{"formula": "kotoite (Mg₃(BO₃)₂)", "xc": "r2SCAN", "ε_elec from r2SCAN": 2.75}
{"formula": "tetragonal Mg₄Te₃Se", "sg": "P4̄m2, no. 115", "xc": "r2SCAN", "ε_elec from r2SCAN": 4.82}
{"formula": "orthorhombic MgGe₂O₅", "sg": "Pbam, no. 55", "xc": "r2SCAN", "ε_elec from r2SCAN": 3.52}
{"formula": "orthorhombic BaZnTe₂O₇", "sg": "Ama2, no. 40", "xc": "r2SCAN", "ε_elec from r2SCAN": 3.98}
{"formula": "orthorhombic BaCuScTe₃", "sg": "Cmcm, no. 63", "xc": "r2SCAN", "ε_elec from r2SCAN": 9.46}
{"formula": "tetragonal SrO₂", "sg": "I4/mmm, no. 139", "xc": "r2SCAN", "ε_elec from r2SCAN": 3.12}
{"formula": "triclinic Al₂Ge₄O₁₁", "sg": "P1̄, no. 2", "xc": "r2SCAN", "ε_elec from r2SCAN": 3.50}
{"formula": "hexagonal Ga₂S₃", "experiment": "Ga2S3 (γ, F-43m): electronic permittivity = 5.8 (298 K, infrared reflectivity)", "xc": "r2SCAN", "ε_elec from r2SCAN": 5.46}
{"formula": "monoclinic LiTa₃O₈", "sg": "C2/c, no. 15", "xc": "r2SCAN", "ε_elec from r2SCAN": 4.74}
{"formula": "SrZn2BeO4", "sg": "I-42m", "xc": "r2SCAN", "ε_elec from r2SCAN": 3.98}
{"formula": "tetragonal CuAlCl₄", "sg": "P4̄2c, no. 112", "xc": "r2SCAN", "ε_elec from r2SCAN": 3.03}
{"formula": "monoclinic Ca₂Ta₂O₇", "sg": "C2/m, no. 12", "xc": "r2SCAN", "ε_elec from r2SCAN": 3.20}